First-principles data

[WC] ZrN (P63/mmc), -1.5% biaxial strain in the (11-20) plane (remark: doubtful): Fermi-surface average of vF = 4.796 10⁵ m/s
[PBEsol] Ta3Ti2V2C7 (R-3m), +1.5% biaxial strain in the (11-20) plane, other dimensions held: D(E) averaged from about 0.4 eV below to about 0.4 eV above EF = 0.368 states/eV per atom, energy relative to the unstrained structure = 10.28 meV atom⁻¹, mean biaxial stress (tension positive) = 10.61 GPa
[WC] MnFeNi6 (P4/mmm): D(E) averaged from about 0.2 eV below to about 0.2 eV above EF = 0.754 states/eV per atom, near-EF spin polarization = -35.62 %, largest on-site spin moment = 3.290 μ_B
[PBE] Hf4VC5 (R-3m): volume = 11.8 Å³/atom
[LDA] FeSe (P63/mmc), +1.5% uniaxial strain along [1-100], other dimensions held: magnetic moment = 0.84 μ_B/atom
[SCAN] Zr5Al2C3 (R-3m): D(E) averaged from about 0.2 eV below to about 0.2 eV above EF = 0.258 states/eV per atom
[LDA] Ag2BiPO6 (R3): unit-cell parameter a = 5.257 Å, lattice parameter c = 15.11 Å, calculated density = 7.601 g/cm³, ⟨dNN⟩ = 1.866 Å, shortest Ag–X distance (X in the first shell) = 2.214 Å, distance from silver to the furthest atom in its first coordination sphere = 2.417 Å
[HSEsol] zinc-blende InAs: theoretical min. direct gap = 0.365 eV; vs experiment: band gap = 0.36 eV (sphalerite, at Γ)
[PBE] GdGa3O6 (Cm): largest on-site spin moment = 6.763 μ_B
[SevenNet-0 (machine-learned potential)] Zn3AsSb (Pm-3m) (remark: doubtful: the cell is unstable against strain in DFT): elastic modulus C11 = 79.98 GPa, elastic modulus C12 = 30.45 GPa, elastic modulus C44 = -9.63 GPa
[HSE06@PBE] Rb2InGaSe4 (I-42m): theoretical electronic band gap = 2.86 eV
[PBEsol] Ni4Zn (R-3m) (remark: doubtful): magnetic moment = 0.33 μ_B/atom